Task: estimate the DFT (r2SCAN) result for an In atom (with a share of the trapped electrons; neighbours O at 2.07, 2.11 and 2.12 Å; nearest metal In at 2.77 Å; 1.46 Å from the defect) at an O vacancy (charge 0; the missing O was bonded to 3 In and 1 Zn; nearest metals In at 1.5 Å, In at 2.0 Å, Zn at 2.8 Å, In at 2.8 Å and In at 3.3 Å) in InGaZnO4 in a low-density amorphous state at 5.24 g/cm³ (remark: such values missed their lab check, which had only other elements; a learned potential made the glass).
Answer: C_Q(¹¹⁵In) 248 MHz and EFG asymmetry parameter η 0.32

Q: What does ωB97M-V//ωB97X-D3(BJ) give for the gas-phase dissociation Sn(nBu)Cl3 → SnCl3 + nBu (remark: not checked against measurements)?
A: The ΔE_diss(0 K) is 2.86 eV.

Task: estimate the transition-state theory on ωB97M-V//PBE0-D3(BJ) result for the gas-phase reaction CoCp2 + H2O → CoCp(OH) + CpH (remark: not checked against measurements; unsure, as CCSD(T) disagrees; a ground state's spin is unsure; the products need a change of spin; the barrier from the reactants' complex may be much higher).
Answer: log10 of the pseudo-first-order rate coefficient (s⁻¹) at 200 °C under 100 Pa of the co-reactant -10.3, log10 of the pseudo-first-order rate coefficient (s⁻¹) at 300 °C under 100 Pa of the co-reactant -8.0 and log10 of the pseudo-first-order rate coefficient (s⁻¹) at 400 °C under 100 Pa of the co-reactant -6.3

Task: estimate the r2SCAN-D4//ωB97X-D3(BJ) result for the gas-phase dissociative ionization e⁻ + PhCHO → Ph⁺ + HCO + 2 e⁻ (parent molecule: benzaldehyde).
Answer: minimum energy thermochemically required for the reaction at 0 K 12.23 eV

Q: What does HSE06-D3//r2SCAN+rVV10 give for Mo(NtBu)2(NMe2)2 adsorbed on amorphous HfO2 with 6.7 OH per nm² (molecularly adsorbed at 0.42 per nm²) (remark: not checked against measurements; one small patch, and a learned potential made the glass; at best metastable, as a reacted form is lower in r2SCAN+rVV10)?
A: The adsorption energy (negative if bound) is -1.82 eV.

Q: What does HSE06 on r2SCAN geometries give for an O vacancy holding one H (charge 0; as H on metal; the missing O was bonded to 2 In, 1 Ga and 1 Zn; nearest metals Ga at 1.9 Å, In at 2.4 Å, Zn at 2.5 Å, In at 2.6 Å and In at 3.6 Å) in non-crystalline In–Ga–Zn oxide with [In]:[Ga]:[Zn] = 3:2:1 (remark: not checked against measurements; a learned potential made the glass; it may ionize in a larger cell; this form is never the stable one in HSE06)?
A: The second-moment width √M2 of the full In, Ga and H ESR hyperfine envelope is 549.5 mT, the standard deviation of the complete electron paramagnetic resonance line shape from hyperfine coupling to all indium, gallium and hydrogen nuclei but the single largest contributor is 9.7 mT and the spin-density participation ratio normalised to a cell of about 170 atoms is 0.026.

Q: What does DFT (PBEsol) give for cementite-type Pd3P (geometry optimized at the r²SCAN level, axis convention c < a < b)?
A: The ρ₀λ product along a (constant mean free path approximation) is 16.1 ×10⁻¹⁶ Ω m², the ρ₀λ product along b (constant mean free path approximation) is 18.9 ×10⁻¹⁶ Ω m², the (ρ₀λ)_c, constant mean free path is 16.4 ×10⁻¹⁶ Ω m² and the ρ×λ figure of merit (constant mean free path, from the isotropic average of the conductivity tensor) is 17.0 ×10⁻¹⁶ Ω m².

Q: What does optB88-vdW//rev-vdW-DF2 give for the reaction hfac* + CH3OH* → Hhfac* + CH3O* on Ir(111) (Hhfac: hexafluoroacetylacetone (enol), hfac: hexafluoroacetylacetonate) (remark: not checked against measurements)?
A: The reaction energy for separately adsorbed reactants and products is 0.15 eV.

Task: estimate the r2SCAN+rVV10 result for polar orthorhombic (Pca21) ZrO2 with In on 6.25% of the cation sites and compensating vacancies on 1.56% of the O sites (stress-free, one quasi-random Zr30In2O63 cell, uniform polarization reversal through the tetragonal structure) (remark: not checked against measurements).
Answer: energy barrier for polarization reversal 30.0 meV per formula unit, energy of the switched state relative to the initial state, with the dopant sites unchanged 0.7 meV per formula unit and ferroelectric polarization Ps along c, half of the total reversal 2P_s 49.5 μC/cm2

Q: What does HISS give for a vacancy of C in 4H-SiC [P63mc] (on the quasi-cubic site of C, net spin 0 μB at charge +2 and 1 μB at charge +1)?
A: The mass-weighted atomic displacement between the relaxed +2 and +1 charge states is 1.69 amu^½ Å and the largest single-atom relaxation between charge states +2 and +1 is 0.18 Å.

Q: What does r2SCAN on r2SCAN+rVV10 geometries give for a surface Ru atom (bonded to 9 Ru, and to N of the adsorbate; 1.1 Å below the adsorbate-free surface's top heavy atom; one of 2 alike) beside reacted Sn(NMe2)4 (split into C6H18N3Sn (on Ru) and C2H6N (on Ru)) on Ru(0001)-(2×2) with 0.25 ML of O in hcp sites (0.99 nm⁻² coverage) (remark: other products may be lower)?
A: The ground-state Bader charge of Ru is 0.15 e, the Bader charge of Ru with the core hole (hole charge included) is -0.15 e and the difference between the highest and lowest initial-state Ru 3d5/2 shifts of like atoms is 0.28 eV.

Task: estimate the RPBE ΔSCF on r2SCAN+rVV10 geometries result for a C atom (in C4F3; bonded to F and C, and to Si and Ti of the surface) of reacted hexafluorobutadiene (split into C4F3 (on Si and Ti) and 3 × F (on Ti)) on bare C54-TiSi2(001) (coverage 0.64 per nm²) (remark: not checked against measurements; the thin slab distorts; the surface is metastable, as it has a lower form; other products may be lower).
Answer: C 1s core-electron binding energy shift (ΔCEBE) from C attached to 2 F and another C in an isolated C4F6 molecule, with the adsorbate-free slab's work function added -6.85 eV

Task: estimate the PBEsol + Boltzmann transport with a constant mean free path result for PdAl2 [No. 225] (r²SCAN geometry) (remark: not checked against measurements).
Answer: relative resistivity change in a transverse magnetic field (orbital effect, averaged over three axes, B times mean free path of 100 T nm) 0.46 %, relative resistivity change in a transverse magnetic field (orbital effect, averaged over three axes, B times mean free path of 1000 T nm) 16 %, orbital Δρ/ρ (B ∥ I, three-axis average, Bℓ = 100 T nm) 0.28 % and orbital Δρ/ρ (B ∥ I, three-axis average, Bℓ = 1000 T nm) 8.9 %

Q: What does LAK on r2SCAN geometries give for an O atom (of a hydroxyl; neighbours Ga at 1.83 Å (which has 4 O), In at 2.16 Å (6 O); H at 0.979 Å; 0.98 Å from the defect) at interstitial H (charge -1; as a hydroxyl; nearest metals Ga at 2.3 Å, In at 2.6 Å, Ga at 2.7 Å, In at 3.0 Å and Ga at 3.5 Å) in amorphous In-Ga oxide (In:Ga = 2:1) (remark: such values missed their lab check; a learned potential made the glass; it may ionize in a larger cell; metals trap two of the electrons, and in HSE06 such forms are almost never as stable as charge +1; includes a lasting rearrangement of the glass; the sign means little, as η is near 1)?
A: The NQCC C_Q for ¹⁷O is -5.98 MHz and the EFG asymmetry parameter η is 0.93.

Task: estimate the ωB97M-V/SMD//B3LYP-D4 result for Ga-P bond breaking by H2O in the water-solvated GaCl2(H2O)-PH2 cluster model of GaP (hydrolysis in pure H₂O, 3 explicit waters in addition to the reactants) (remark: this method missed its lab check; the metal has fewer neighbors than in many solids, so may react far more easily than its film; the metal may hold too few waters; ωB97M-V's barriers on metals are below measured ones).
Answer: gas-phase electronic contribution to ΔG‡ at 25 °C 67.2 kJ/mol, implicit solvation term in ΔG‡ (25 °C) 3.0 kJ/mol, ΔZPE‡ at 25 °C -10.3 kJ/mol, thermal enthalpy term in the activation free energy at 25 °C -3.6 kJ/mol and −TΔS‡ at 25 °C 7.5 kJ/mol

Q: What does r2SCAN on HSE06 geometries give for substitutional selenium (SeSi) in c-Si (charge +1, spin 1/2, about Td symmetry, nucleus: Si with 4 Si at 2.36 Å, 4.5 Å from the atom with the most spin, mean of 6 alike) (remark: the isotropic part lacks core polarization)?
A: The isotropic hyperfine interaction with the ²⁹Si nucleus is -4.49 MHz and the anisotropic HF interaction constant b for ²⁹Si (defined by A∥ = a + 2b) is 0.10 MHz.

Q: What does DD-RSH-CAM give for Si on N's site in wurtzite AlN [P63mc] (remark: this method missed its lab check on levels)?
A: The ZPL of the conduction-band-to-defect transition (initial charge state 0) is 2.91 eV, the Franck–Condon shift for electron capture at charge 0 is 0.71 eV, the mean energy of the phonons coupled to electron capture by a center of charge 0 is 80 meV, the lower-bound estimate of the Huang–Rhys parameter S for electron trapping in charge state 0 is 8.9, the classical barrier for electron capture by multiphonon emission at a center of charge 0 is 1.68 eV and the PL band maximum ħω_max for radiative capture of a CBM electron in charge state 0 is 2.19 eV.

Task: estimate the rev-vdW-DF2 on r2SCAN+rVV10 geometries result for single hafnium adatom on suspended monolayer GaSe without defects (remark: not checked against measurements; the highest hop lies on one face, not in the crossing; assumes that the spin changes freely; a lower state that displaces an atom of the sheet isn't counted).
Answer: activation energy for penetration of the sheet from its lowest-energy site 2.83 eV

Q: What does ωB97M-V//r2SCAN+rVV10 give for the reaction TiCl* + F* + HCl(g) → TiCl2* + HF(g) at a top Ti atom (originally bonded to 4 O and 2 F) on fluorinated anatase TiO2(101) with an F coverage of 10.3 nm⁻² (surface unit cell of 1.16 nm²) (remark: not checked against measurements; a state may be metastable)?
A: The reaction energy of the ligand's uptake is 0.37 eV.

Task: estimate the transition-state theory on r2SCAN+rVV10 result for the reaction [C4H9O3P]H* + MoO2Cl2 → [C4H9O3P]MoO2Cl* + HCl at a full inhibitor layer of butylphosphonic acid (bound by BuPO3H2 + OH* → PC4H10O3* + H2O; 3.4 per nm²), less one molecule per cell, on amorphous SiO2 surface with an OH density of 4.1 nm⁻² (1.45 nm² periodic slab, gas held at 10 Pa) (remark: not checked against measurements; a chelated product may be lower; one patch of a glass that a learned potential made; the slab has a lower form; with estimated vibrations).
Answer: −kB d ln k_des/d(1/T) of the gaseous product at 400 °C 0.35 eV, log10(A_des / s⁻¹) for the gaseous product at 400 °C 15.1 and base-10 logarithm of the product desorption rate constant in s⁻¹ at 400 °C 12.5

Task: estimate the r2SCAN with semicore states result for an In atom (bonded to 5 O at 2.06 to 2.34 Å) in non-crystalline In–Ga–Zn oxide with [In]:[Ga]:[Zn] = 1:1:2 (melt-quench model no. 5, without defects) (remark: such values missed their lab check, which had only other elements; a learned potential made the glass).
Answer: C_Q(¹¹⁵In) -191 MHz

Q: What does r2SCAN-D4/SMD//B3LYP-D4 give for the aqueous cleavage of the Si-O bond of Si(OH)3-OH by HF with H3PO4 (extra explicit H2O: 3, etchant: 1 mol/L, preassociated, mechanism: associative) (remark: this method missed its lab check)?
A: The ΔG‡(25 °C, largest rise from reactants or any earlier minimum) is 48.5 kJ/mol and the log10 of the pseudo-first-order Eyring rate constant per bond in s⁻¹ at 25 °C and 1 mol/L preassociated etchant is 4.3.

Q: What does DD-PBE0 on HSE06 geometries give for interstitial F next to interstitial H in bixbyite In2O3 [Ia-3] (charge +1, spin 1/2, about C1 symmetry, nucleus: In with 6 O at 2.10 to 2.22 Å, 2.22 Å from the atom with the most spin) (remark: the defect's images may have set the spin's place)?
A: The CQ(¹¹⁵In) is -135 MHz and the atomic spin population (Voronoi partitioning) is -0.001 electrons.

Task: estimate the ωB97X-D3(BJ) result for gaseous CaH (name: calcium monohydride).
Answer: Ca partial atomic charge (Hirshfeld) 0.34 e, H partial atomic charge (Hirshfeld) -0.34 e, Hirshfeld ρs(Ca) 0.94 and Hirshfeld ρs(H) 0.06